Within r2SCAN, ordered HgS0.2Se0.8 (R3m, #160) (+2% uniaxial strain along [0001]) is found to have a strain energy per atom of 2.008 meV per atom and a longitudinal stress in uniaxial tension (+) or compression (−) of 1.146 GPa.